ωB97M-V/C-PCM//B3LYP-D4 predicts that the aqueous cleavage of the Si-Si bond of SiH(SiH3)2-SiH3 (a cluster model of silicon) by OH⁻ (4 further explicit waters, etchant at 1 mol/L, associative path) (remark: this method missed its lab check) has a ΔG of the product complex vs. separated reactants (25 °C) of -57.8 kJ/mol.